Computed values

Within PBEsol ΔSCF on r²SCAN+rVV10 geometries, a surface O atom (bonded to Zn and Ga, and to Zr of the adsorbate; 0.5 Å below the adsorbate-free surface's top heavy atom) beside reacted Zr(NEtMe)4 (turned into C12H33N4Zr (with H from the slab, on Ga and O)) on amorphous InGaZnO4 with 6.9 OH per nm² (coverage 0.43 per nm²) (remark: its lab check passed, but had no case like this; one small patch, and a learned potential made the glass; the surface is metastable, as it has a lower form; other products may be lower) is found to have an O 1s core-level binding energy (CLBE, from the surface's pre-adsorption vacuum level, aligned to one measured peak) of 534.58 eV and a binding energy offset of the oxygen 1s photoemission peak from the substrate's own peak of -0.06 eV.

Within r²SCAN molecular dynamics, one impact of a neutral 25 eV Kr atom on Si(100)-(2×1), with one F on each dimer atom (incident along the normal, aimed at a point 0.1 Å from the highest Si atom, on a line that passes 0.59 Å from F 1.5 Å above the top and 0.10 Å from Si at the top, slab at 0 K) (remark: not checked against measurements; one trajectory, not a mean) is found to have a kinetic energy of the reflected krypton atom of 1.23 eV, a kinetic energy of reflected krypton normalised to its impact energy (E/E_0) of 4.9 %, an angle of emergence of the backscattered Kr from the normal of 16 ° and a deflection angle of the reflected Kr from its incoming direction of 164 °.

Hf on Y's site in cubic Y2O3 [Ia-3] (charge 0, spin 1/2, on the Y site with 6 O at a mean 2.28 Å, about C1 symmetry) was studied in DD-PBE0 on HSE06 geometries, where its sum of Hf atomic spin populations equals 0.00 electrons, its sum of O atomic spin populations equals 0.39 electrons and its sum of Y atomic spin populations equals 0.60 electrons.

Within HISS, a Pd_Zr center in baddeleyite (zirconia) (net spin 0 μB at charge -2 and 1 μB at charge -3) (remark: the host also self-traps holes; from an extrapolated curve; such barriers missed their lab check, and real ones can be far lower) is found to have a classical barrier to hole trapping by the defect in charge state -3, from configuration-coordinate curves of 2.09 eV.

Within PBE0-D3(BJ) on r²SCAN+rVV10 geometries, one N2 molecule in amorphous GeSe (at one cell's lowest site, centred 3.33 Å from the nearest atom of the undisturbed glass, closest contact N to Ge 3.27 Å) (remark: not checked against measurements; a learned potential made the glass) is found to have a solution energy E_sol (gas-phase reference, negative = bound) of -0.28 eV.

A surface Hf atom (bonded to 5 O and N, and to F of the adsorbate; 1.1 Å below the adsorbate-free surface's top heavy atom; one of 2 alike) beside reacted hexafluorobutadiene (split into C4F5 (on O) and F (on Hf)) on amino-functionalized (001) facet of monoclinic-phase HfO2, carrying 3.8 NH2 bridges and 3.8 OH bridges per nm² (coverage 0.95 per nm²) was studied in PBEsol ΔSCF on r²SCAN+rVV10 geometries (remark: its lab check passed, but had no case like this; the surface is metastable, as it has a lower form; its calibration, in a metal, may not carry over; other products may be lower; less sure for a transition metal in a compound), where its Hf 4f7/2 core-level binding energy (CLBE, from the surface's pre-adsorption vacuum level, aligned to one measured peak) equals 20.23 eV.

Within r²SCAN ΔSCF on r²SCAN+rVV10 geometries, a Cl atom (in Cl5Si2; bonded to Si) of the adsorbed product of the step O-H* + Si2Cl6 → O-Si(SiCl3)Cl2* + HCl (SiCl3 = trichlorosilyl) on hydroxylated (0001) surface of hexagonal La2O3 with 10.0 OH groups per nm² (coverage 0.83 per nm²) (remark: not checked against measurements; one of several forms of this termination; the surface is metastable, as it has a lower form; the product may have lower forms; a little less sure, as it converged slowly) is found to have a Cl 2p3/2 core-level shift (CLS) from the line of Cl bound to Si in gas-phase Si2Cl6 of -4.58 eV and a final-state contribution to the Cl 2p3/2 core-level shift relative to Cl bonded to Si in gas-phase Si2Cl6 of -1.11 eV.

the acac-release step SiH3OC(CH3)(CHC(CH3)(O))* ⟶ acac* + SiH3* at the Ru(10-11) surface (acac: acetylacetonate) was studied in harmonic transition-state theory on rev-vdW-DF2 (remark: this method missed its lab check on barriers; the path may rise further; it probably has a faster way to split; only an estimate, as no saddle converged), where its log10 of the reverse rate constant in s⁻¹ at 300 °C, per site at unit coverages equals -18.1 and its log10 of the reactive sticking probability at 300 °C equals 0.0.

the aqueous conversion of [Zr(C6H4NO2)(OH)(H2O)5]²⁺ (dodecahedral, singlet, ligand bound by 1 carboxyl O and 1 ring N) to [Zr(C6H4NO2)(OH)(H2O)4]²⁺ (pentagonal bipyramidal, singlet, ligand bound by 1 carboxyl O and 1 ring N) (balanced by liquid water; ligand, in any protonation state: picolinate) was studied in PBE0-D3(BJ)/SMD//B3LYP-D4 with no outer waters (remark: not checked against measurements), where its standard Gibbs energy change (ΔG°, 25 °C) equals -15.6 kJ/mol.

Within PBEsol on rescaled r²SCAN geometries, P bound to the Mo vacancy in molybdenum disilicide [I4/mmm] (P next to 7 Si and 1 Mo) (remark: not checked against measurements) is found to have an E_b of interstitial P to the vacancy (no ZPE, E_b > 0 for attraction) of 3.97 eV and a zero-point-corrected vacancy binding energy E_bind of interstitial P (ZPE from r2SCAN, positive when binding is favorable) of 3.99 eV.

polar orthorhombic HfO2 (space group 29) with cation-site Na at 6.25% and compensating O vacancies on 4.69% of the O sublattice (stress-free, one quasi-random Hf30Na2O61 cell) was studied in r²SCAN+rVV10, where its Born effective charge Z* of Na (average) equals 1.13 e, its Born effective charge Z* of Hf (average) equals 5.12 e and its Born effective charge Z* of O (average) equals -2.55 e.

Br bound to the Rh vacancy in rhodium silicide [Pnma] was studied in RPBE on rescaled r²SCAN geometries (remark: not checked against measurements; the lowest interstitial has a host atom off its site, which may take a high barrier to reach; the small cell strains the interstitial, raising its energy), where its log10 of the vacancy-to-host-atom ratio at which half of the bromine is trapped at 100 °C equals -45.5, its log10 of the vacancy-to-host-atom ratio at which half of the bromine is trapped at 400 °C equals -25.1 and its log10 of the vacancy-to-host-atom ratio at which half of the bromine is trapped at 800 °C equals -15.6.

Within LAK on r²SCAN geometries, GaP (F-43m) with Te on 1.56% of the P sites (3.9×10²⁰ cm⁻³) (periodic array of neutral dopants, at the undoped r2SCAN lattice, no spin-orbit coupling) (remark: not checked against measurements; the sampled k-points may miss some valleys) is found to have a Fermi energy measured from the bottom of the conduction band of 0.135 eV.

Sc on Hf's site next to Sr on Hf's site in HfZrO4 [Pc] (polar orthorhombic phase, Hf and Zr in alternate (001) planes, charge 0, spin 1/2, about C1 symmetry, nucleus: Sc with 7 O at 2.02 to 2.27 Å, part of the defect, 3.75 Å from the atom with the most spin) was studied in DD-PBE0 on HSE06 geometries (remark: not checked against measurements; a lower, rearranged state exists), where its ⁴⁵Sc quadrupolar coupling constant C_Q equals 20.3 MHz.

the reaction SiHF2* → SiHF* + F* on Si/Ti-terminated Ti5Si3(0001) was studied in rev-vdW-DF2 (remark: not checked against measurements; the program warned about an electronic state), where its ΔE_r (each adsorbed species calculated separately) equals -0.84 eV.

thermal ALD of Ni on Ni(111) with an Ni(iPr-dad)2 pulse, an O2 pulse and a final NH3 pulse per cycle (doses: 10 Pa for 2 s then 100 Pa for 10 s then 100 Pa for 10 s, with 5 s purges, iPr-dad: 1,4-diisopropyl-1,4-diazabutadiene) was studied in a mean-field microkinetic model on rev-vdW-DF2 (worse than guessing on published processes) (remark: this model missed its lab check; may miss an oxide, with no Hubbard U; the model has no sink for the precursor's carbon, so any that stays limits growth; saturation is unsure, as dense layers rebuild the surface; self-limited growth, with solid C favoured), where its net Ni deposition per ALD cycle at 200 °C equals 0.86 atoms/nm².

The band of the Hf-O stretch of OH bonded to Hf (one mode per cell) at the reacting site after the step O-Hf(C5H5)(NMe2)(OH)* + H2O → O-Hf(C5H5)(OH)2* + HNMe2 (earlier: HfCp(NMe2)3 binds at O-H and loses NMe2 as HNMe2, then H2O replaces the grafted group's NMe2 with OH, releasing HNMe2) on hydroxylated (101) face of α-cristobalite SiO2 with 4.9 OH nm⁻² present as single silanols (1.6 nm² cell) was studied in DFT-PBEsol (remark: not checked against measurements; the product may have lower forms; less sure, as it couples to atoms that were held), where its integrated IR absorption intensity per cell, polarised along the surface normal equals 3.1 km/mol.

interstitial nitrogen just below the Al/Ru-terminated (110) surface of RuAl (1.3 N atoms/nm², most stable site 2.15 to 4.3 Å deep) was studied in rev-vdW-DF2, where its maximum displacement of the host atoms equals 0.43 Å and its host-lattice strain energy equals 0.94 eV.

SiH3N(CH3)2 adsorbed on Ni-terminated δ-Ni2Si(100) (axes b < a < c) precovered with 13.4 Si per nm² (1.05 nm² cell) was studied in rev-vdW-DF2 (remark: this method missed its lab check on clean surfaces; the surface itself rearranges), where its E_ads (negative if bound) equals -1.00 eV.

A vacancy of Ga in zinc-blende GaSb [F-43m] (in its lowest form at each charge) was studied in DFT-HSE06 (remark: not checked against measurements), where its triple acceptor level (-2/-3) above E_v equals 0.41 eV, its pressure coefficient of ε(-2/-3) − E_V equals 10 meV/GPa and its d(E_C − E_T)/dp, -2/-3 level equals 143 meV/GPa.

Within r²SCAN+rVV10, the reaction 1/2 S2(g) → S(surface) on TiN(100) surface carrying 11.2 adsorbed sulfur atoms per nm², with no adsorbates beforehand (0.71 nm² cell) (remark: not checked against measurements; a rebuilt layer, which a real surface needn't reach) is found to have an integral reaction energy at this coverage, averaged from zero coverage of -1.25 eV and an incremental reaction energy, averaged from 8.4 per nm² up to this coverage of -0.77 eV.

Within ωB97M-V//ωB97X-D3(BJ), the gas-phase dissociation Si(NMe2)2(OiPr)⁺ → Si(NMe2)(OiPr) + NMe2⁺ (rearranged) (remark: not checked against measurements) is found to have an E_diss at 0 K of 2.45 eV.

the gas-phase protolysis MoO(OH)2Cl2 + H2O → MoO(OH)3Cl + HCl was studied in CCSD(T)//ωB97X-D3(BJ) (remark: the same calculation in ωB97M-V missed its lab check on transition metals' reaction enthalpies), where its enthalpy of reaction at 298 K equals 21.6 kJ/mol.

Within r²SCAN+rVV10//rev-vdW-DF2, the H2/IrAl(110) adsorption system (Al/Ir-terminated, 8.8 CH3/nm² preadsorbed) (1.02 nm² cell) (remark: the same calculation in rev-vdW-DF2 missed its lab check on clean surfaces) is found to have an E_ads (negative if bound) of -0.05 eV.

Within DD-RSH-CAM, a Ru_i center in BiSbTe3 [P2/m] (an ordered alloy) (remark: an unsure finite-size correction; a lower state may be missing; spin-orbit coupling matters here, and is left out; a less sure level; less sure for a partly filled d or f shell; a charge may not be stable; this method missed its lab check) is found to have a double donor level (+2/+1) above E_v of 0.21 eV, a double donor level (+2/+1) below E_c of 0.26 eV, a donor level (+1/0) above E_v of 0.22 eV and a donor ionization energy (+1/0) of 0.25 eV.

Within LAK on r²SCAN geometries, a Ga atom (bonded to 4 O; 3.89 Å from the defect) at interstitial H (charge -1; as a hydroxyl; nearest metals Ga at 2.4 Å, Ga at 2.6 Å, Ga at 2.8 Å, Ga at 2.8 Å and Ga at 2.9 Å) in amorphous Ga2O3 (remark: such values missed their lab check; a learned potential made the glass; metals trap two of the electrons) is found to have a gallium-71 quadrupolar coupling C_Q of -20.7 MHz.

An In atom (bonded to 6 O; 3.04 Å from the defect) at an O vacancy with one H 2.7 Å away (charge -1; as H on metal; the missing O was bonded to 1 In and 2 Ga; the metals nearest to the vacant site are Ga at 0.8 Å, In at 2.3 Å, Ga at 2.8 Å, Ga at 3.2 Å and Ga at 3.5 Å) in amorphous In-Ga-O with In:Ga = 1:2 was studied in DFT-r2SCAN (remark: such values missed their lab check, which had only other elements; a learned potential made the glass; metals trap two of the electrons, and in HSE06 such forms are almost never as stable as charge +1; the sign means little, as η is near 1), where its QCC C_Q for In-115 equals -287 MHz and its η (EFG) equals 0.90.

An In atom (with a share of the trapped electrons; neighbours O at 2.08, 2.16, 2.24 and 2.33 Å; nearest metal In at 2.91 Å; 1.9 Å from the defect) at an O vacancy with one H 2.5 Å away (charge -1; as H on metal; the missing O was bonded to 2 In, 1 Ga and 1 Zn; the metals nearest to the vacant site are In at 1.8 Å, In at 1.9 Å, Ga at 2.3 Å, Zn at 2.5 Å and Zn at 3.7 Å) in amorphous In-Ga-Zn-O (In:Ga:Zn = 1:3:2) was studied in r²SCAN ΔSCF (remark: not checked against measurements; a learned potential made the glass; metals trap two of the electrons, and in HSE06 such forms are almost never as stable as charge +1; without the cell's charged background, about 0.2 eV higher per unit of positive charge), where its XPS chemical shift ΔE_b of the In 3d level relative to its mean in the defect-free film equals -0.35 eV.

An O atom (bonded to 2 In and 2 Zn; 3.28 Å from the defect) at an O vacancy with one H 2.5 Å away (charge -1; as H on metal; the missing O was bonded to 1 In and 3 Zn; the metals nearest to the vacant site are Zn at 1.5 Å, Zn at 1.7 Å, In at 2.1 Å, Zn at 2.1 Å and Zn at 3.1 Å) in amorphous In-Zn-O with In:Zn = 1:3 was studied in HSE06 on r²SCAN geometries (remark: such values missed their lab check; a learned potential made the glass; it may ionize in a larger cell; metals trap two of the electrons, and in HSE06 such forms are almost never as stable as charge +1), where its ¹⁷O quadrupolar coupling constant C_Q equals -3.39 MHz.

the reaction Co(CO)3(NO)* → Co(CO)3* + NO* on Co/Si-terminated CoSi(100) precovered with 5.1 CH3 per nm² (1.17 nm² cell) was studied in rev-vdW-DF2 (remark: this method missed its lab check on clean surfaces' barriers; the barrier may be too high, as the path starts above the reactants' lowest state; the saddle has no imaginary mode on a rigid slab; the surface itself rearranges; the layer rearranges into a higher form than its reference, and a lower one may exist; any barrier to entering the layer is left out; further bonds break past the saddle), where its E_a,app (from the gas-phase reactant) equals -1.62 eV.

C_O+F near the a-SiO2/a-InGaZnO4 interface (model 2) (6.6 Å into the amorphous InGaZnO4 from interface 1) was studied in HISS (remark: one site in one model; the glass itself may hold the carrier; includes a wider rearrangement of the stack; an unsure charge correction; the same calculation in HSE06 missed its lab check), where its E(+5/+3) − E_V, with E_V of amorphous InGaZnO4 equals 2.98 eV.

Within rev-vdW-DF2, SiHCl2 adsorbed on Ni/Si-terminated NiSi(111) precovered with 1.3 iPr-amd per nm² (1.54 nm² cell, iPr-amd: N,N'-diisopropylacetamidinate) is found to have a shortest Si(adsorbate)–Si(surface) bond length of 2.36 Å, a Cl–Si bond length in the adsorbate of 2.10 Å and a Si–H bond length in the adsorbate of 1.49 Å.